DFT results

r2SCAN+rVV10 predicts that an unsupported (0001) nanosheet of 6 cation layers taken from the wurtzite polymorph of GaN (P6_3mc) (2×2 lateral cell of 35 Å², positive face decorated with OH⁻ and negative face with H⁺, 4 per face per cell) (remark: not checked against measurements; the relaxation didn't fully converge; unsure, as the film's gap is nearly or fully closed in r2SCAN+rVV10; sensitive to the arrangement of H) has a vacuum level at the polarization's positive face minus that at its negative face of 2.38 eV.

r2SCAN+rVV10 gives a Pca2_1 Hf₀.₅Zr₀.₅O₂ (011) slab in vacuum (8 cation layers) ([001] polar axis, Hf and Zr on alternating atomic planes, HCl adsorbed on both surfaces at 3 per 37 Å² each) (remark: not checked against measurements; it may have no barrier to the lower form; some molecules are loosely bound and turn easily; sensitive to the arrangement of H; only metastable) a vacuum level at the polarization's positive face minus that at its negative face of -0.62 eV.